Calculated properties

Ni3Sc in Pm-3m, on the lattice of ScPd3 / PBEsol / nearest-neighbor distance averaged over all atoms: 2.789 Å / average distance from the Ni site to its 12 nearest neighbors: 2.789 Å
GaIn4As2Sb3 in Cm, +1.5% biaxial strain in the (100) plane, other dimensions held / PBEsol / nearest-neighbor distance averaged over all atoms: 2.651 Å / shortest center-to-vertex distance in the Sb coordination polyhedron: 2.682 Å / longest Sb bond length in the first coordination shell: 2.860 Å
NiCo3RuSi10 in Cm, +2% uniaxial strain along [010], other dimensions held / r2SCAN / nearest-neighbor distance averaged over all atoms: 2.318 Å / shortest center-to-vertex distance in the Ru coordination polyhedron: 2.424 Å / longest Ru bond length in the first coordination shell: 2.451 Å
ordered GaSe0.75S0.25 in P3m1, +5.4% shear strain between [11-20] and [0001] / PBE+D3(BJ) / nearest-neighbor distance averaged over all atoms: 2.441 Å / shortest center-to-vertex distance in the Ga coordination polyhedron: 2.390 Å / longest Ga bond length in the first coordination shell: 2.473 Å
Al2YLaS6 in R32, +2.4% biaxial strain in the (0001) plane, other dimensions held / PBEsol / nearest-neighbor distance averaged over all atoms: 2.495 Å / shortest center-to-vertex distance in the Y coordination polyhedron: 2.722 Å / longest Y bond length in the first coordination shell: 2.722 Å
tetragonal perovskite SRO in I4/mcm, +2% biaxial strain in the (001) plane, other dimensions held / PBE / nearest-neighbor distance averaged over all atoms: 2.137 Å / shortest center-to-vertex distance in the Ru coordination polyhedron: 2.008 Å / longest Ru bond length in the first coordination shell: 2.032 Å
NiFeZnO4 in Imma, +1% biaxial strain in the (100) plane, other dimensions held / PBE / nearest-neighbor distance averaged over all atoms: 1.933 Å / shortest center-to-vertex distance in the Ni coordination polyhedron: 1.987 Å / longest Ni bond length in the first coordination shell: 2.117 Å
Cr2YLaO6 in P4/mmm, on the lattice of LaYTi2O6 / PBE / nearest-neighbor distance averaged over all atoms: 2.111 Å / average distance from the Cr site to its 6 nearest neighbors: 1.960 Å
CdLi2SiTe4 in I-4, +4.5% shear strain between [100] and [001] / PBE / nearest-neighbor distance averaged over all atoms: 2.640 Å / shortest center-to-vertex distance in the Te coordination polyhedron: 2.537 Å / longest Te bond length in the first coordination shell: 2.870 Å
PtNi2 in P2/m, +1.5% biaxial strain in the (001) plane, other dimensions held / PBEsol / nearest-neighbor distance averaged over all atoms: 2.533 Å / shortest center-to-vertex distance in the Ni coordination polyhedron: 2.521 Å / longest Ni bond length in the first coordination shell: 2.763 Å
Pd2Ir2GeSi in P3m1, on the lattice of Ir2Ni2GeSi / PBE / nearest-neighbor distance averaged over all atoms: 2.446 Å / average distance from the Pd site to its first coordination shell: 2.680 Å
indium(III) chloride (InCl3), 2D form / PBE / nearest-neighbor distance averaged over all atoms: 2.558 Å / distance between the outermost atomic planes: 2.925 Å / length of lattice vector a: 6.552 Å / average distance from the In site to its 6 nearest neighbors: 2.558 Å